DFT results

With DD-PBE0, we obtain for an interstitial N2 molecule in amorphous In-Ga-Zn oxide (In:Ga:Zn = 2:1:3) (remark: a learned potential made the glass; not checked against measurements; a lower hop is often missed; one hop doesn't show how mobile it is) a SD of the minimum one-step N2 hopping barrier across sites bordering voids (charge state 0) of 0.58 eV.